r2SCAN predicts that Zr₆Sn₂C (Fm3̄m) has a reflectance at 450 nm of 47 %, a reflectance at 550 nm of 49 %, a reflectance at 633 nm of 48 % and a reflectance at 650 nm of 47 %. r²SCAN+rVV10 gives La₆P₂Te₃S (C2/m) (remark: metallic, and in good metals electrons carry most of the heat) a B/G of 1.81, a vl of 4.47 km s⁻¹, a speed of sound (transverse waves) of 2.53 km s⁻¹, a mean sound velocity vm of 2.81 km s⁻¹, a Debye temperature of 269 K and a minimum lattice thermal conductivity κ_min of 0.55 W m-1 K-1. r2SCAN gives V₂Ni₉Al (P4/mmm) a V 3d orbital occupancy per atom of 3.9, a band center ε_3d − EF of occupied V states of -3.03 eV, a Ni 3d orbital occupancy per atom of 8.8, a band center ε_3d − EF of occupied Ni states of -2.49 eV, an Al 3p orbital occupancy per atom of 2.5 and a band center ε_3p − EF of occupied Al states of -4.55 eV. r2SCAN predicts that Pd₃Au₂Ga (Cmmm) has a formation energy of -0.4 eV per atom. r2SCAN gives ZrSnSb (P4/nmm) an electric field gradient Vzz at Sb of 5.38 ×10²¹ V/m², an EFG asymmetry parameter η at the Sb site of 0.00, an absolute value of the nuclear quadrupole coupling constant of antimony of 70.6 MHz and a highest Sb NQR frequency of 21.2 MHz. r2SCAN gives Y₂AuGe₂ (C2/m) a formation energy of -0.9 eV per atom. r²SCAN+rVV10 predicts that SrPt₃Bi₃ (P6₃/m) has a free-carrier plasma frequency of 3.07 eV, a root mean square (RMS) electron velocity on the Fermi surface of 3.60 ×10⁵ m/s, an electrical resistivity times electron MFP of 20.2 ×10⁻¹⁶ Ω m², a plasma frequency along the direction where it is lowest of 2.19 eV, a maximum plasma energy ħω_p of 4.33 eV and a resistivity–mean free path product along the best axis of 10.9 ×10⁻¹⁶ Ω m². r2SCAN gives SrMg₃Ir (P4/nmm) a ρλ product along the least favorable axis of 19.2 ×10⁻¹⁶ Ω m². r2SCAN gives Cs₃Ca₂HgF₉ (P3̄m1) an energy separation between the two highest valence bands of 0.00 eV. r2SCAN gives NpF₃ (P6₃/mmc) a volume per atom of 13 Å³/atom. r2SCAN predicts that YPd₂Ge₂ (P4/nmm) has a Ge 4p orbital occupancy per atom of 2.9 and a band center ε_4p − EF of occupied Ge states of -3.50 eV. r²SCAN+U shifted to the HSE06 gap predicts that Ce2I3Cl3 (P-6) has a static index of refraction (electronic only) of 2.03, a high-frequency dielectric constant of 4.10, an index of refraction n for 589 nm light of 2.08, a double refraction at long wavelengths of 0.036, a double refraction for 589 nm light of 0.041 and a V-number of 27.